## LiAuI$_4$ (space group P2$_1$/c)
r2SCAN+rVV10 results
electron band mass: 0.75 m_e

## GaSiS (space group R-3m)
r2SCAN+rVV10 results
electron band mass: 0.22 m_e

## Ca$_2$Mn$_4$As$_3$P (space group C2/m)
r2SCAN+rVV10 results
electron band mass: 1.27 m_e

## SbBr$_3$ (space group P31c)
r2SCAN+D3 results
electron band mass: 0.97 m_e

## CsNaCdO$_2$ (space group I-4m2)
DFT-r2SCAN results
electron band mass: 0.34 m_e

## ReAlSi (space group P4/nmm)
r2SCAN+rVV10 results
electron band mass: 0.52 m_e

## CrAuS4 (space group P2/m)
DFT-r2SCAN results
electron band mass: 0.45 m_e

## RhTe6Br3 (space group R-3c)
r2SCAN+D4 results
electron band mass: 0.57 m_e

## Ag$_4$SeS (space group P2$_1$/m)
DFT-r2SCAN results
electron band mass: 0.41 m_e

## PtS$_2$ (space group P6$_3$mc)
r2SCAN+rVV10 results
electron band mass: 0.35 m_e

## chalcopyrite CuInTe$_2$
DFT-r2SCAN results
electron band mass: 0.07 m_e
experiment: electron mass = 0.155 m_e (density-of-states, n-type, carrier concentration vs temperature)

## Ba2AsBr (space group R-3m)
r2SCAN+rVV10 results
electron band mass: 0.45 m_e